Calculated properties

Crystal & System & Functional & Shortest Y bond length at the most stable site at the domain wall [angstrom] & Y Bader charge at the energetically favoured wall site [e] & Smallest Y bond length, lower-energy domain [angstrom] & net Bader charge of Y in the lower-energy domain [e] \\
\hline
substitutional Y_Hf defect at the (100) 180° domain wall of Pca2_1 Hf$_{0.5}$Zr$_{0.5}$O$_{2}$ & tetragonal pattern preserved, polar layers aligned, layered cation ordering alternating along c, charge state -1, defect at (0, 0, 0) in the nonpolar parent cell, one defect per 51 Å² of wall area & r²SCAN+rVV10 & 2.16 & 2.25 & 2.15 & 2.24 \\
Y substituting for Al at the 180° domain wall on (21-30) in wurtzite AlN & IDB*-type domain wall, kink period 2½ cells, stepping by propagation of existing kinks, biaxially strained +2% normal to the polar direction, charge 0, one defect for every 82 Å² of wall & r²SCAN+rVV10 & 2.18 & 1.99 & 2.18 & 1.99 \\